Calculated properties

SrCu2O3 [Pmmn] (+1.6% biaxial strain in the (010) plane) was studied in PET-MAD-S 1.6 (machine-learned potential), where its volume equals 13.5 Å³/atom.
Within PET-OMAD-S (machine-learned potential), Al5Rh2Ta [Cm] is found to have a bulk modulus B0 of 145 GPa.
Within GW (G₀W₀@HSE06), Ti2ZrCa3O9 [P-3m1] is found to have a calculated minimum direct band gap of 4.647 eV.
Within rVV10, MoMgO4 [C2/c] is found to have a mass density of 4.224 g/cm³, an average nearest-neighbor distance of 1.856 angstrom, an a of 6.376 angstrom, a length of lattice vector b of 12.20 angstrom, a lattice parameter c of 4.885 angstrom and a conventional-cell β of 130.3 deg.
Within SevenNet-l3i5 (machine-learned potential), RuNiCo4 [C2/m] is found to have a lowest optical-branch frequency at the BZ center (negative for an imaginary mode) of -74.71 cm-1.
LaGdNi4Ga2 [P-6m2] (at 4 GPa) was studied in r²SCAN, where its total magnetic moment per atom equals 0.90 Bohr magnetons per atom.
MoN [F-43m] was studied in WC, where its density of states N(E) averaged over approximately EF ± 0.2 eV equals 1.082 states/eV per atom and its average Fermi velocity equals 3.679 10⁵ m/s.
Pb2HgS2I2 [C2/m] was studied in DD-r2SCANH, where its calculated minimum direct band gap equals 3.095 eV.
BaInSiF [P4/nmm] was studied in SCAN+rVV10, where its volume equals 23.3 Å³/atom.
Within GGA-PBEsol, Sr2MnTaO6 [Fm-3m] (remark: doubtful) is found to have a volume of 11.8 Å³/atom.
Within r²SCAN, In2Pt3 [P63/mmc] (-2% uniaxial deformation along [1-100]) (remark: doubtful) is found to have a density of states N(E) averaged over approximately EF ± 0.4 eV of 0.210 states/eV per atom.
Within MGGAC, Ir4MnLa2As3 [P-4m2] (remark: not the ground state) is found to have a density of states N(E) averaged over approximately EF ± 0.2 eV of 0.414 states/eV per atom, a spin polarisation near the Fermi level of -16.71 % and a maximum spin magnetic moment on a single atom of 3.709 μ_B.